Simulation summary

a C vacancy near the interface of SiO2 on 4H-SiC(1-100), 3.8 Å into the 4H-SiC from interface 2, at a site bonded to 4 Si by HISS (remark: one site in one model; the same calculation in HSE06 missed its lab check) => effective correlation energy U_eff at charge state +1 0.18 eV, effective correlation energy U_eff at charge state 0 1.14 eV, effective correlation energy U_eff at charge state -1 0.07 eV